Task: estimate the HSE06//r2SCAN+rVV10 result for the reaction O(g) → O(surface) on Ge(100)-(2×1) with each dimer capped by two H, one per atom, plus 12.5 adsorbed O per nm² (1.28 nm² cell) (remark: r2SCAN+rVV10 missed its lab check on metals; a rebuilt layer, which a real surface needn't reach).
Answer: ΔE_r averaged over coverage from 0 to this value -5.33 eV

Task: estimate the r2SCAN+rVV10 result for the reaction 1/2 N2(g) → N(surface) on initially unpassivated, dimerized silicon (100) in the buckled p(2×2) structure, after adsorbing 10.2 nitrogen atoms per nm² (1.18 nm² cell) (remark: this method missed its lab check on metals; a rebuilt layer, which a real surface needn't reach).
Answer: ΔE_r averaged over coverage from 0 to this value -1.56 eV and mean reaction energy between 6.8 nm⁻² and this coverage -1.88 eV

Task: estimate the RPBE//r2SCAN+rVV10 result for the reaction HF(g) → F(surface) + 1/2 H2(g) on initially bare Ru(10-10), after adsorbing 17.4 F per nm² (0.92 nm² cell) (remark: r2SCAN+rVV10 missed its lab check; a rebuilt layer, which a real surface needn't reach; its electronic state is in doubt; r2SCAN+rVV10's magnetism here may be an artefact).
Answer: ΔE_r averaged over coverage from 0 to this value 0.28 eV

Q: What does RPBE//r2SCAN+rVV10 give for the reaction 1/2 Cl2(g) → Cl(surface) on Cl/InP(110) with 10.9 Cl atoms nm⁻² adsorbed on the originally clean surface (1.47 nm² cell) (remark: r2SCAN+rVV10 missed its lab check on metals; a rebuilt layer, which a real surface needn't reach)?
A: The ΔE_r averaged over coverage from 0 to this value is -1.30 eV and the mean reaction energy between 8.2 nm⁻² and this coverage is -1.17 eV.

Q: What does r2SCAN+rVV10 give for the reaction NH2(surface) + HCl(g) → Cl(surface) + NH3(g) on GaN(0001) having three Ga–NH2 and one Ga–NH3 per four top-layer Ga atoms, with 8.6 Ga–NH2 per nm² then converted to Ga–Cl (1.05 nm² cell) (remark: not checked against measurements; the polar slab has an unscreened field)?
A: The ΔE_r averaged over coverage from 0 to this value is -0.84 eV and the mean reaction energy between 5.7 nm⁻² and this coverage is -0.52 eV.

Q: What does rev-vdW-DF2//r2SCAN+rVV10 give for the reaction 1/2 H2(g) → H(surface) on initially bare Au(100), after adsorbing 8.9 H per nm² (1.34 nm² cell) (remark: r2SCAN+rVV10 missed its lab check)?
A: The ΔE_r averaged over coverage from 0 to this value is 0.11 eV and the mean reaction energy between 5.9 nm⁻² and this coverage is 0.20 eV.

Q: What does (RPA+rSE)@PBEsol//r2SCAN+rVV10 give for the reaction 1/2 H2(g) → H(surface) on H-terminated 4H-SiC(000-1) (one H per top C atom) after adsorption of 6.1 H per nm² (0.98 nm² cell) (remark: r2SCAN+rVV10 missed its lab check on metals; a rebuilt layer, which a real surface needn't reach; on the hexagonally stacked one of this polytype's two terraces)?
A: The ΔE_r averaged over coverage from 0 to this value is 0.10 eV.

Task: estimate the RPBE//r2SCAN+rVV10 result for the reaction Cl(g) → Cl(surface) on initially unpassivated, dimerized diamond (100) in the symmetric (2×1) structure, after adsorbing 2.0 chlorine atoms per nm² (1.01 nm² cell) (remark: r2SCAN+rVV10 missed its lab check on metals; r2SCAN+rVV10's magnetism here may be an artefact).
Answer: ΔE_r averaged over coverage from 0 to this value -2.98 eV

Q: What does HSE06//r2SCAN+rVV10 give for the reaction O(surface) + Br2(g) → 2 Br(surface) + 1/2 O2(g) on initially bare rutile SnO2(110), after replacing 3.1 O per nm² by 2 Br each (1.29 nm² cell) (remark: not checked against measurements; sensitive to the slab's thickness)?
A: The ΔE_r averaged over coverage from 0 to this value is -0.29 eV.

Q: What does rev-vdW-DF2//r2SCAN+rVV10 give for the reaction 1/2 Cl2(g) → Cl(surface) on Cl-covered Co(0001) at a coverage of 19.0 Cl atoms/nm², starting from the clean surface (0.63 nm² cell) (remark: r2SCAN+rVV10 missed its lab check; a lower structure may exist; a rebuilt layer, which a real surface needn't reach)?
A: The ΔE_r averaged over coverage from 0 to this value is -1.31 eV and the mean reaction energy between 14.3 nm⁻² and this coverage is -0.67 eV.

Q: What does r2SCAN+rVV10 give for the reaction HBr(g) → Br(surface) + 1/2 H2(g) on Br-covered Rh(111) at a coverage of 8.0 Br atoms/nm², starting from the clean surface (0.75 nm² cell) (remark: this method missed its lab check; r2SCAN+rVV10's magnetism here may be an artefact)?
A: The ΔE_r averaged over coverage from 0 to this value is -1.33 eV.